{"formula": "[Pt(OH)4(H2O)2](aq) + CH3N5(aq) = [Pt(CH3N5)(OH)4(H2O)](aq) + H2O", "case": "ligand, in any protonation state: 5-aminotetrazolate", "xc": "r²SCAN-D4/SMD//B3LYP-D4 with 12 explicit outer waters", "remark": "not checked against measurements, and ωB97M-V/SMD's mean absolute error on binding constants is 2.5 log units", "log K at 25 °C": 6.4}
{"formula": "aqueous equilibrium [VO(C2HO4)(OH)(H2O)2]⁺ + C2H2O4 ⇌ [VO(C2HO4)(C2H2O4)(OH)(H2O)2]⁺", "case": "ligand, in any protonation state: oxalate", "xc": "r²SCAN-D4/SMD//B3LYP-D4 with no outer waters", "remark": "not checked against measurements, and ωB97M-V/SMD's mean absolute error on binding constants is 9.3 log units", "log K at 25 °C": -4.2}
{"formula": "aqueous complex formation ([Zr(OH)2(H2O)6]^2+ + C3H4O4 = [Zr(C3H3O4)(OH)(H2O)4]^2+ + 3 H2O)", "case": "ligand, in any protonation state: malonate", "xc": "ωB97M-V/C-PCM//B3LYP-D4 with no outer waters", "remark": "not checked against measurements, and ωB97M-V/SMD's mean absolute error on binding constants is 9.3 log units", "log K at 25 °C": 4.0}
{"formula": "the aqueous equilibrium [VO2(OH)2]⁻ + C6H8O7 ⇌ [VO(C6H5O7)(OH)(H2O)]⁻ + H2O", "case": "ligand, in any protonation state: citrate", "xc": "r²SCAN-D4/SMD//B3LYP-D4 with 12 explicit outer waters", "remark": "not checked against measurements, and ωB97M-V/SMD's mean absolute error on binding constants is 2.5 log units", "log K at 25 °C": 1.0}
{"formula": "aqueous-phase ligand substitution step [Hf(C2H3O2)(OH)5]²⁻ + C2H4O2 ⇄ [Hf(C2H3O2)2(OH)4]²⁻ + H2O", "case": "ligand, in any protonation state: acetate", "xc": "r²SCAN-D4/SMD//B3LYP-D4 with no outer waters", "remark": "not checked against measurements, and ωB97M-V/SMD's mean absolute error on binding constants is 9.3 log units", "log K at 25 °C": 5.2}
{"formula": "the aqueous equilibrium [Sn(C2H4NO2)(OH)3(H2O)] + C2H5NO2 ⇌ [Sn(C2H4NO2)2(OH)2] + 2 H2O", "case": "ligand, in any protonation state: glycinate", "xc": "r²SCAN-D4/SMD//B3LYP-D4 with 12 explicit outer waters", "remark": "not checked against measurements, and ωB97M-V/SMD's mean absolute error on binding constants is 2.5 log units", "log K at 25 °C": -1.8}
{"formula": "[Hf(H3SiO4)(OH)(H2O)5]²⁺ + H4SiO4 = [Hf(H3SiO4)2(H2O)6]²⁺ (aqueous)", "case": "ligand, in any protonation state: silicate", "xc": "r²SCAN-D4/SMD//B3LYP-D4 with no outer waters", "remark": "not checked against measurements, and ωB97M-V/SMD's mean absolute error on binding constants is 9.3 log units", "log K at 25 °C": 0.9}
{"formula": "[Hf(C3H2O4)(OH)4]²⁻(aq) + C3H4O4(aq) ⇌ [Hf(C3H2O4)2(OH)2]²⁻(aq) + 2 H2O", "case": "ligand, in any protonation state: malonate", "xc": "PBE0-D3(BJ)/SMD//B3LYP-D4 with no outer waters", "remark": "not checked against measurements, and ωB97M-V/SMD's mean absolute error on binding constants is 9.3 log units", "log K at 25 °C": 15.9}
{"formula": "the aqueous equilibrium [Ge(OH)5]⁻ + C6H6O3 ⇌ [Ge(C6H5O3)(OH)4]⁻ + H2O", "case": "ligand, in any protonation state: maltolate", "xc": "LC-ωPBE-D3(BJ)/SMD//B3LYP-D4 with no outer waters", "remark": "not checked against measurements, and ωB97M-V/SMD's mean absolute error on binding constants is 9.3 log units", "log K at 25 °C": 1.9}
{"formula": "[Hf(OH)4(H2O)2](aq) + C6H5NO2(aq) = [Hf(C6H4NO2)(OH)3(H2O)2](aq) + H2O", "case": "ligand, in any protonation state: picolinate", "xc": "ωB97M-V/C-PCM//B3LYP-D4 with no outer waters", "remark": "not checked against measurements, and ωB97M-V/SMD's mean absolute error on binding constants is 9.3 log units", "log K at 25 °C": 8.6}